Task: estimate the scalar-relativistic Hartree-Fock result for the isolated neutral Tc–W diatomic system (lowest electronic state found, relative to the separated-atom limit) (remark: not checked against measurements; lacks spin-orbit coupling, which matters here).
Answer: interatomic potential at 1.8 Å 5.295 eV and interatomic potential at 2 Å 2.427 eV

Task: estimate the transition-state theory on rev-vdW-DF2//r²SCAN+rVV10 result for MoO2Cl2 adsorbed on a full inhibitor layer of butanethiol (bound by BuSH → C4H9S* + ½ H2; 6.1 per nm²), less one molecule per cell, on bare Co(0001) (1.47 nm² cell) (remark: not checked against measurements; with estimated vibrations).
Answer: Arrhenius desorption activation energy of the intact molecule at 400 °C 1.59 eV, lg(k_des/s⁻¹), molecular desorption, T = 250 °C 1.9, lg(k_des/s⁻¹), molecular desorption, T = 400 °C 5.3 and lg(k_des/s⁻¹), molecular desorption, T = 550 °C 7.5

Q: What does a mean-field microkinetic model on RPBE//rev-vdW-DF2 (worse than guessing on published processes) give for thermal ALD of NiSi on Ni/Si-terminated NiSi(111) from Ni(CH2CHCH2)2, then SiHCl3, then H2 (doses: 10 Pa for 2 s then 100 Pa for 10 s then 100 Pa for 10 s, with 5 s purges) (remark: this model missed its lab check; growth from the precursor alone may be false; the model has no sink for the precursor's carbon, so any that stays limits growth; unlimited, CVD-like growth from an endless supply of gas, off the film's composition, with solid C favoured; the precursor alone deposits more if its residues can form a compound)?
A: The net per-cycle Ni growth at 400 °C is 3.5 atoms/nm² and the net per-cycle Si growth at 400 °C is 0.00 atoms/nm².

Task: estimate the r²SCAN+rVV10 result for a Si atom (bonded to 3 H and N, and to 2 O of the surface) of intact adsorbed trisilylamine on hydroxylated monoclinic HfO2(-111), with 2.3 terminal OH and 2.3 bridging OH per nm² (coverage 0.76 per nm²).
Answer: Si-H bond length (min) 1.51 angstrom, longest Si–H bond length 1.68 angstrom, silicon–nitrogen bond length 1.90 angstrom, distance from Si to the nearest surface O atom 1.83 angstrom, longest adsorbate–surface Si–O bond 1.90 angstrom and height h above the top non-H atom of the adsorbate-free slab 0.4 angstrom

Q: What does CCSD(T)//ωB97X-D3(BJ) give for the gas-phase dissociative ionization e⁻ + GeH(NMe2) → GeH⁺ + NMe2 + 2 e⁻ (remark: not checked against measurements)?
A: The 0 K thermochemical threshold energy is 11.18 eV.

Q: What does r²SCAN+rVV10 give for Nb_W–V_Se complex in free-standing monolayer 2H-WSe2 (remark: not checked against measurements)?
A: The formation energy when neutral (from bcc Nb, bcc W and solid Se) is 1.86 eV.

Q: What does RPBE give for the Σ13 (431)[-111] symmetric tilt grain boundary in rock-salt TiN (remark: not checked against measurements)?
A: The grain boundary energy is 2.092 J/m².

Q: What does transition-state theory on rev-vdW-DF2//r²SCAN+rVV10 give for the reaction O-H* + HfCl4 → O-HfCl3* + HCl at a full inhibitor layer of trimethoxy(propyl)silane (bound by Si(nPr)(OMe)3 + H* → SiC5H13O2* + CH4O; 2.0 per nm²), less one molecule per cell, on amorphous TiO2 surface with an OH density of 4.1 nm⁻² (at a gas pressure of 10 Pa, in a 1.46 nm² simulation cell) (remark: not checked against measurements; an unconfirmed saddle; one patch of a glass that a learned potential made; with estimated vibrations)?
A: The Arrhenius activation energy Ea with the adsorbed state as initial state, T = 250 °C is 0.59 eV, the log k (base 10, k in s⁻¹) for the surface reaction from the adsorbed state at 250 °C is 7.5, the log10 of the rate constant of the reverse reaction in s⁻¹ at 250 °C is 12.5 and the decadic logarithm of the reaction probability per incident molecule at 250 °C is 0.0.

Q: What does PBE0-D3(BJ)//ωB97X-D3(BJ) give for the gas-phase ion-pair formation e⁻ + Ge(O)Me → GeO⁻ + CH3⁺ + e⁻ (remark: not checked against measurements)?
A: The 0 K thermochemical threshold energy is 10.34 eV.

Q: What does harmonic transition-state theory on r²SCAN+rVV10//rev-vdW-DF2 give for formation of cyclo[CCHCH(O)CHCHCH]* and H* from cyclo[CCH2CH(O)CHCHCH]* on the Mo(110) facet (remark: the same calculation in rev-vdW-DF2 missed its lab check on barriers)?
A: The log₁₀ of the forward rate constant kf (s⁻¹) at 200 °C is 9.2, the log₁₀ of the forward rate constant kf (s⁻¹) at 300 °C is 9.9, the log₁₀ of the forward rate constant kf (s⁻¹) at 400 °C is 10.4 and the base-10 logarithm of the per-site reverse rate constant in s⁻¹ at 300 °C and unit coverages is 6.2.

Task: estimate the RPBE//rev-vdW-DF2 result for the reaction AlH2F(a) → AlH2(a) + F(a) on Al-terminated γ-TiAl(110).
Answer: transition-state energy relative to the gas-phase reactant -1.01 eV

Q: What does ωB97M-V//ωB97X-D3(BJ) give for gaseous GeOF (name: fluorooxogermanium) (remark: not checked against measurements; spin-contaminated)?
A: The first vertical ionization energy is 11.21 eV.

Task: estimate the LAK on r²SCAN geometries result for Ce-substituted InGaZnO4 (R3m, 11.1% of the Ga sublattice, 1.4×10²¹ cm⁻³) (periodically doped crystal, Ga and Zn segregated by layer, neutral dopants, cell held at the pristine r2SCAN size and shape, no spin-orbit interaction) (remark: the same calculation in HSE06 missed its lab check; dopant states pin the Fermi level, so the carrier count is an estimate).
Answer: EF − EV 2.639 eV and upward shift of the absorption onset energy 0.662 eV

Task: estimate the r²SCAN result for an O atom (bonded to 4 In at 2.18 to 2.37 Å) in In2O3 in the amorphous state (pristine, quenched model 4) (remark: such values missed their lab check; a learned potential made the glass).
Answer: oxygen-17 quadrupolar coupling C_Q 3.42 MHz and ηQ 0.65

Q: What does harmonic transition-state theory on RPBE//rev-vdW-DF2 give for the decomposition of adsorbed MoOI2 to adsorbed MoI2 and adsorbed O on the silicon-terminated (10-11) face of hexagonal MoSi2?
A: The log₁₀ of the forward rate constant kf (s⁻¹) at 200 °C is 5.6, the log₁₀ of the forward rate constant kf (s⁻¹) at 300 °C is 6.9, the log₁₀ of the forward rate constant kf (s⁻¹) at 400 °C is 7.8 and the base-10 logarithm of the per-site reverse rate constant in s⁻¹ at 300 °C and unit coverages is 6.7.

Q: What does HSE06 give for a B-for-Ga substitution (BGa) in gallium(III) nitride (charge +1, spin 1/2, about C3v symmetry, nucleus: N with 4 Ga at 1.94 to 1.95 Å, 2.98 Å from the atom with the most spin, mean of 3 alike)?
A: The site-projected net spin of p character (PAW sphere) is 0.032 electrons.